{"formula": "AgCu2Sn", "sg": "F-43m", "xc": "DFT-PBEsol", "average volume per atom [Å^3/atom]": 15.5}
{"formula": "BaPbZr2O6", "sg": "Amm2", "case": "+2.4% biaxial strain in the (001) plane", "xc": "PET-OMat-S (machine-learned potential)", "ΔE vs. the undeformed cell [meV per atom]": 13.98, "mean in-plane stress σ∥ (positive = tensile) [GPa]": 6.091}